First-principles data

crystal & space group & system & functional & theoretical band gap [eV] \\
\hline
TlCl$_2$Br & Cm & two-dimensional structure, 1 layer thick & DFT (LDA) & 2.1 \\
TiZrAs(100) surface & I4/mmm & slab thickness = 5.6 Å & DFT-PBEsol & 0.0 \\